Computed values

- gas-phase dissociative electron attachment e⁻ + SiCl(OMe) → Si(OMe)⁻ + Cl: r2SCAN-D4//ωB97X-D3(BJ) (remark: not checked against measurements) thermochemical threshold E_th(0 K) 3.99 eV
- gas-phase ion-pair formation e⁻ + GaMe(OAc) → GaMe⁺ + OAc⁻ + e⁻: ωB97M-V//ωB97X-D3(BJ) (remark: not checked against measurements) thermochemical threshold E_th(0 K) 7.68 eV
- electron-impact fragmentation of N2O gas into the cation N2⁺ and the atomic anion O⁻, parent molecule: nitrous oxide: CCSD(T)//ωB97X-D3(BJ) (remark: not checked against measurements) thermochemical threshold E_th(0 K) 15.73 eV
- electron-impact fragmentation of CBrI gas into the cation CBr⁺ and the atomic anion I⁻: ωB97M-V//ωB97X-D3(BJ) (remark: not checked against measurements) thermochemical threshold E_th(0 K) 7.67 eV
- gas-phase ion-pair formation e⁻ + InMe2Et → InMeEt⁺ + CH3⁻ + e⁻: B2GP-PLYP-D3(BJ)//ωB97X-D3(BJ) (remark: not checked against measurements) thermochemical threshold E_th(0 K) 8.35 eV
- the gas-phase dissociative ionization e⁻ + GaH2(NMe3) → GaH(NMe3) + H⁺ + 2 e⁻: ωB97M-V//ωB97X-D3(BJ) (remark: not checked against measurements) thermochemical threshold E_th(0 K) 15.40 eV
- HOBB(OH)2⁻ + OH channel of dissociative attachment to B2(OH)4 in the gas phase, parent molecule: tetrahydroxydiboron: ωB97M-V//ωB97X-D3(BJ) (remark: not checked against measurements; a ground state's spin is unsure) thermochemical threshold E_th(0 K) 6.21 eV
- gas-phase dissociative electron attachment e⁻ + HfEtCl3 → HfEtCl2⁻ + Cl: r2SCAN-D4//ωB97X-D3(BJ) (remark: not checked against measurements) thermochemical threshold E_th(0 K) 4.60 eV
- the gas-phase dissociative electron attachment e⁻ + InH2(OH2) → InH2⁻ + H2O: r2SCAN-D4//ωB97X-D3(BJ) (remark: not checked against measurements) thermochemical threshold E_th(0 K) -0.92 eV
- gas-phase electron-impact dissociative ionization AlH(OH2) + e⁻ → H⁺ + Al(OH2) + 2e⁻: B2GP-PLYP-D3(BJ)//ωB97X-D3(BJ) (remark: not checked against measurements; a structure keeps a stray imaginary mode) thermochemical threshold E_th(0 K) 16.59 eV
- gas-phase ion-pair formation e⁻ + Sc(vinyl)Cl2 → ScCl2⁺ + C2H3⁻ + e⁻: r2SCAN-D4//ωB97X-D3(BJ) (remark: not checked against measurements) thermochemical threshold E_th(0 K) 9.93 eV
- gas-phase dissociative ionization e⁻ + Ta(O)Me → TaO + CH3⁺ + 2 e⁻: CCSD(T)//ωB97X-D3(BJ) (remark: not checked against measurements) thermochemical threshold E_th(0 K) 12.29 eV
- OH⁻ + RhCl2 fragmentation channel in DEA to gaseous RhCl2(OH): PBE0-D3(BJ)//ωB97X-D3(BJ) (remark: not checked against measurements; a ground state's spin is unsure) thermochemical threshold E_th(0 K) 0.53 eV
- gas-phase ion-pair formation e⁻ + BH(NMe2) → B(NMe2)⁺ + H⁻ + e⁻: PBE0-D3(BJ)//ωB97X-D3(BJ) (remark: not checked against measurements) thermochemical threshold E_th(0 K) 10.71 eV
- gas-phase dissociative electron attachment e⁻ + ZnMe(OtBu) → ZnMe + OtBu⁻: r2SCAN-D4//ωB97X-D3(BJ) (remark: not checked against measurements) thermochemical threshold E_th(0 K) 1.97 eV
- gas-phase dissociative ionization e⁻ + InMe2(NMe3) → InMe2 + NMe3⁺ + 2 e⁻: PBE0-D3(BJ)//ωB97X-D3(BJ) (remark: not checked against measurements) thermochemical threshold E_th(0 K) 8.20 eV
- gas-phase dissociative electron attachment e⁻ + Zr(SMe)4 → Zr(SMe)3 + SMe⁻: B2GP-PLYP-D3(BJ)//ωB97X-D3(BJ) (remark: not checked against measurements) thermochemical threshold E_th(0 K) 2.09 eV
- gas-phase dissociative electron attachment e⁻ + cyclopentanone → C5H7O⁻ (SMILES O=C1[CH]CCC1) + H: B2GP-PLYP-D3(BJ)//ωB97X-D3(BJ) (remark: not checked against measurements) thermochemical threshold E_th(0 K) 2.26 eV
- the gas-phase dissociative electron attachment e⁻ + BH2(CO) → BH(CO) + H⁻: r2SCAN-D4//ωB97X-D3(BJ) (remark: not checked against measurements) thermochemical threshold E_th(0 K) 3.01 eV
- the gas-phase ion-pair formation e⁻ + Hf(MeCp)(NMe2) → Hf(NMe2)⁺ + MeCp⁻ + e⁻: ωB97M-V//ωB97X-D3(BJ) (remark: not checked against measurements; a ground state's spin is unsure; spin-contaminated) thermochemical threshold E_th(0 K) 8.43 eV
- the gas-phase dissociative ionization e⁻ + ZrMeF → ZrF + CH3⁺ + 2 e⁻: PBE0-D3(BJ)//ωB97X-D3(BJ) (remark: not checked against measurements; a ground state's spin is unsure) thermochemical threshold E_th(0 K) 13.16 eV
- dissociative electron attachment to gas-phase YCl3(C2H4) yielding YCl2(C2H4)⁻ + Cl: ωB97M-V//ωB97X-D3(BJ) (remark: not checked against measurements) thermochemical threshold E_th(0 K) 3.02 eV
- gas-phase ion-pair formation e⁻ + GaBr3(NCMe) → GaBr2(NCMe)⁺ + Br⁻ + e⁻, NCMe: acetonitrile: r2SCAN-D4//ωB97X-D3(BJ) (remark: not checked against measurements) thermochemical threshold E_th(0 K) 6.68 eV
- the gas-phase dissociative ionization e⁻ + InCl(NEtMe) → In(NEtMe)⁺ + Cl + 2 e⁻: ωB97M-V//ωB97X-D3(BJ) (remark: not checked against measurements) thermochemical threshold E_th(0 K) 9.27 eV
- gas-phase dissociative electron attachment e⁻ + IrCp(C2Me2) → IrCp⁻ + MeC≡CMe, C2Me2: 2-butyne: r2SCAN-D4//ωB97X-D3(BJ) (remark: not checked against measurements) thermochemical threshold E_th(0 K) 3.27 eV
- reaction B(NH2)(g) + e⁻ → B⁻(g) + NH2(g): ωB97M-V//ωB97X-D3(BJ) (remark: not checked against measurements) thermochemical threshold E_th(0 K) 5.38 eV
- the gas-phase dissociative electron attachment e⁻ + SiHF2I → SiHFI⁻ + F: PBE0-D3(BJ)//ωB97X-D3(BJ) (remark: not checked against measurements) thermochemical threshold E_th(0 K) 4.13 eV
- the gas-phase dissociative ionization e⁻ + SFBr → SF⁺ + Br + 2 e⁻: B2GP-PLYP-D3(BJ)//ωB97X-D3(BJ) (remark: not checked against measurements) thermochemical threshold E_th(0 K) 12.25 eV
- gas-phase dissociative ionization e⁻ + Hf(CH2SiMe3)Cl3 → Hf(CH2SiMe3)Cl2⁺ (rearranged) + Cl + 2 e⁻: r2SCAN-D4//ωB97X-D3(BJ) (remark: not checked against measurements) thermochemical threshold E_th(0 K) 11.09 eV
- the gas-phase dissociative electron attachment e⁻ + H2CN → HCN + H⁻, parent molecule: methaniminyl radical: B2GP-PLYP-D3(BJ)//ωB97X-D3(BJ) (remark: not checked against measurements) thermochemical threshold E_th(0 K) 0.50 eV
- gas-phase electron-impact dissociative ionization CH2I + e⁻ → H⁺ + CHI + 2e⁻: B2GP-PLYP-D3(BJ)//ωB97X-D3(BJ) (remark: not checked against measurements; a ground state's spin is unsure) thermochemical threshold E_th(0 K) 18.02 eV
- gas-phase dissociative ionization e⁻ + TiCpMe2 → TiCpMe + CH3⁺ + 2 e⁻: ωB97M-V//ωB97X-D3(BJ) (remark: not checked against measurements) thermochemical threshold E_th(0 K) 12.22 eV